Calculated properties

According to GW (G₀W₀@PBE), cubic BaCl2 (Fm-3m) (+1.5% uniaxial strain along [001], other dimensions held) has a theoretical VBM–CBM gap of 7.61 eV.

At the rVV10 level, Ge<sub>2</sub>Sc<sub>2</sub>Te<sub>5</sub> (P-3m1) shows a unit-cell edge length a of 4.235 Å, a cell length c of 17.25 Å, a density of 5.413 g/cm3 and an avg. NN distance r<sub>NN</sub> of 2.957 Å.

According to SevenNet-0 (machine-learned potential), BrClLi<sub>6</sub>O<sub>2</sub> (P4/mmm) has a ΔH<sub>f</sub> of -1.78 eV atom⁻¹.

At the r²SCAN+D3(BJ) level, Cs2PbSnBr6 (P4/mmm) (P4/mmm order with 33% unlike pairs) (remark: doubtful: it includes the strain energy of another functional's geometry) shows a total energy with respect to the Fm-3m-ordered phase of 0.391 meV/atom.

At the r²SCAN level, AlGaN<sub>2</sub> (Pmc2<sub>1</sub>) (uniaxially strained by -2% along [010]) (remark: without LO-TO splitting) shows a maximum zone-center phonon frequency (no LO-TO splitting) of 744 1/cm.

According to PBEsol, CoRuSi<sub>2</sub> (P2<sub>1</sub>) (-4.5% (001) biaxial strain) has a density of states N(E) averaged over approximately E<sub>F</sub> ± 0.2 eV of 0.676 states/eV per atom, an energy relative to the unstrained structure of 55.78 meV/atom and a ⟨σ<sub>∥</sub>⟩ (tension positive) of -18.07 GPa.

According to r²SCAN, Cu<sub>2</sub>NiSnS<sub>4</sub> (copper nickel tin sulfide) (Fmm2) has a density of states N(E) averaged over approximately E<sub>F</sub> ± 0.4 eV of 0.594 states/eV per atom.

At the r²SCAN+rVV10 level, S<sub>3</sub>SeSnW (P3m1) (+1% (0001) biaxial strain) shows a theoretical VBM–CBM gap of 0.00 eV.

At the optB86b-vdW level, GeInSb3S7 (P3m1) (remark: doubtful: it includes the strain energy of another functional's geometry) shows a ΔH<sub>f</sub> of -0.43 eV atom⁻¹.

At the PBE level, TaWC2 (P4/mmm) shows a bulk modulus of 345 GPa.

At the PET-OMat-S (machine-learned potential) level, TiSi (titanium monosilicide) (F-43m) (at 12 GPa) (remark: without LO-TO splitting) shows a maximum zone-center phonon frequency (no LO-TO splitting) of 388 1/cm.

According to PBE, AuCoCu<sub>2</sub>Sn<sub>4</sub> (P3m1) (uniaxially strained by -1% along [11-20]) has a volume of 19.6 Å³/atom.